First-principles data

Task: estimate the r2SCAN+rVV10 result for a surface Ir atom (bonded to 9 Ir, and to Cl of the adsorbate; 1.2 Å below the adsorbate-free surface's top heavy atom; one of 3 alike) beside reacted WCl6 (split into Cl5W (on Ir and O) and Cl (on Ir)) on Ir(111) with one fcc-bound O atom per four top-layer Ir atoms (2×2 periodicity) (surface coverage 0.98 nm⁻²) (remark: other products may be lower).
Answer: shortest bond length Ir-Ir 2.69 Å, longest bond length Ir-Ir 2.76 Å and bond length Ir-Cl (to the adsorbate) 2.30 Å